First-principles data

1. Mn2CoPd [P4/mmm], (110) surface, 4.1 Å film: DFT-PBEsol near-Fermi-level density of states (DOS, window half-width ≈ 0.2 eV) 1.127 states/eV per atom, largest on-site spin moment 3.595 Bohr magnetons